Computed values

Q: What does r²SCAN give for Ti3Ta2NbMn6Ge5Si in Amm2?
A: The calculated density is 8.12 g/cc, the cohesive energy is 4.94 eV/atom and the DOS at the Fermi level is 0.402 per eV per atom.

Q: What does r2SCAN+rVV10 give for FeScGeSe5 in P-1?
A: The calculated density is 4.88 g/cc, the decomposition energy (negative if stable) is 59 meV/atom, the cohesive energy is 4.13 eV/atom and the DOS at the Fermi level is 0.17 per eV per atom.

Q: What does r2SCAN+rVV10 give for Mg2Cd3S5 in Imm2?
A: The calculated density is 3.78 g/cc, the decomposition energy (negative if stable) is 25 meV/atom and the cohesive energy is 3.43 eV/atom.

Q: What does r²SCAN give for Ti15CrC16 in Im-3m?
A: The calculated density is 4.97 g/cc, the decomposition energy (negative if stable) is 17 meV/atom, the cohesive energy is 7.01 eV/atom and the DOS at the Fermi level is 0.26 per eV per atom.

Task: estimate the r2SCAN+U result for Fe9F31 in R3.
Answer: calculated density 3.41 g/cc and decomposition energy (negative if stable) 44 meV/atom

Task: estimate the r2SCAN+rVV10 result for Co2CrGe Heusler alloy.
Answer: calculated density 8.83 g/cc, decomposition energy (negative if stable) -14 meV/atom, cohesive energy 4.57 eV/atom and DOS at the Fermi level 0.48 per eV per atom

Task: estimate the r²SCAN result for Fe2P3O10Cl in Pmn21.
Answer: calculated density 2.90 g/cc, decomposition energy (negative if stable) 25 meV/atom and cohesive energy 5.12 eV/atom

Task: estimate the r2SCAN+rVV10 result for Mn3SiBi2 in P-1.
Answer: calculated density 8.41 g/cc, decomposition energy (negative if stable) 63 meV/atom, cohesive energy 3.53 eV/atom and DOS at the Fermi level 0.34 per eV per atom

Task: estimate the r²SCAN result for Zr3TiN5 in C2/m.
Answer: calculated density 6.21 g/cc, decomposition energy (negative if stable) 28 meV/atom, cohesive energy 6.89 eV/atom and DOS at the Fermi level 0.28 per eV per atom

Q: What does r²SCAN give for BaZrWN4 in P1?
A: The calculated density is 5.85 g/cc, the decomposition energy (negative if stable) is -22 meV/atom and the cohesive energy is 6.20 eV/atom.

Q: What does r²SCAN give for LiNiH3 in Pm-3m?
A: The calculated density is 3.44 g/cc, the decomposition energy (negative if stable) is -20 meV/atom, the cohesive energy is 2.93 eV/atom and the DOS at the Fermi level is 0.14 per eV per atom.

Task: estimate the r²SCAN result for Ba2Fe3IrAs4 in P4/nmm.
Answer: calculated density 7.21 g/cc, decomposition energy (negative if stable) 16 meV/atom, cohesive energy 4.36 eV/atom and DOS at the Fermi level 0.29 per eV per atom

Q: What does r2SCAN+rVV10 give for ZnCr2ZrSe6 in Cm?
A: The calculated density is 5.49 g/cc, the decomposition energy (negative if stable) is 35 meV/atom, the cohesive energy is 4.18 eV/atom and the DOS at the Fermi level is 0.09 per eV per atom.

Task: estimate the r²SCAN result for Ta3Fe2Si in C2/m.
Answer: calculated density 13.07 g/cc, decomposition energy (negative if stable) 16 meV/atom, cohesive energy 6.66 eV/atom and DOS at the Fermi level 0.54 per eV per atom

Task: estimate the r²SCAN result for Li2LaV2O6 in P4/mmm.
Answer: calculated density 4.98 g/cc, decomposition energy (negative if stable) 98 meV/atom, cohesive energy 5.84 eV/atom and DOS at the Fermi level 0.29 per eV per atom

Task: estimate the r2SCAN+rVV10 result for Pt2CrO7 in P-3.
Answer: calculated density 7.59 g/cc, decomposition energy (negative if stable) 72 meV/atom and cohesive energy 4.60 eV/atom